First-principles data

crystal; space group; theory; remark; energy of mixing from LiTaCoAl and LiNbCoAl in the F-43m structure [meV/atom]
Li3TaNb2Co3Al3; Imm2; WC; doubtful: it includes the strain energy of another functional's geometry; -0.311